1. TiCrAgS₄ (P2/m): GGA-PBE total magnetic moment per atom 0.42 μB/atom
2. YSeH (P6̄m2), (0001) in-plane biaxial strain of +1.5%, no out-of-plane cell relaxation: GGA-PBE average nearest-neighbour interatomic distance 2.497 Å, shortest Y nearest-neighbour distance 2.252 Å, largest Y–ligand distance in the first coordination shell 2.252 Å